First-principles data

| crystal | symmetry | case | theory | remark | result |
|---|---|---|---|---|---|
| Ti3WHfC5 | #160 | - | AM05 | - | density of states N(E) averaged over approximately EF ± 0.2 eV 0.255 states/eV per atom |
| Bi2Sn2Mg | #166 | - | PET-MAD-S 1.6 (machine-learned potential) | - | formation energy from the elements 0.0 eV atom⁻¹ |
| LuBaTe2Cl | #123 | - | DFT-HSE06 | - | K0 42 GPa |
| NbAl8 | I4/mmm | - | DFT-HSE06 | - | V/N 16 A^3/atom |
| MoTa2Ti | #123 | - | DFT-PBEsol | - | density of states N(E) averaged over approximately EF ± 0.4 eV 1.288 states/eV per atom; relative energy vs. Fm-3m ordering -8.641 meV atom⁻¹ |
| Ni2Pt2Co3Mn | #115 | - | PET-OMat-S (machine-learned potential) | - | K0 146 GPa |
| SiZrGe2O8 | #111 | - | DFT-r2SCAN | - | formation energy from the elements -2.4 eV atom⁻¹ |
| Al6Ga2Ru | #189 | - | MACE-MPA-0 (machine-learned potential) | - | lowest optical-branch frequency at the BZ center (negative for an imaginary mode) 90.26 1/cm |
| NpN | P63mc | - | DFT-r2SCAN | - | V/N 19 A^3/atom |
| Sn4Cu4La3 | #217 | - | DFT-r2SCAN | - | reflectance (589 nm) 57.69 %; refractive index at a wavelength of 589 nm 2.820; imaginary part of the refractive index at 589 nm 3.474; refractive index at a wavelength of 193 nm 0.984; imaginary part of the refractive index at 193 nm 1.929 |
| Mg3Hg3Se2Te4 | P3m1 | - | MACE-MPA-0 (machine-learned potential) | - | lowest optical-branch frequency at the BZ center (negative for an imaginary mode) 17.71 1/cm |
| Sc8Ru6CoRh | Cmmm | +4.5% uniaxial strain along [010] | DFT-r2SCAN | - | V/N 17 A^3/atom |
| Pb3F4Br2 | #164 | - | mTASK | - | harmonic average of the effective mass of holes over crystal directions 7.676 m_0 |
| GeSi8C3 | #156 | - | DFT-HSE06 | - | theoretical energy gap 0.0 eV |
| 1T-niobium(IV) sulfide | #164 | +2% [11-20] uniaxial strain, lateral dimensions fixed | rev-vdW-DF2 | - | density of states N(E) averaged over approximately EF ± 0.2 eV 0.613 states/eV per atom; Fermi velocity averaged over the Fermi surface 4.381 10⁵ m/s; strain energy 3.423 meV atom⁻¹; uniaxial stress (+ tensile, − compressive) 3.036 GPa |
| Ba2TiSnO6 | P4/mmm | - | TASK | doubtful | harmonic average of the effective mass of holes over crystal directions 1.202 m_0 |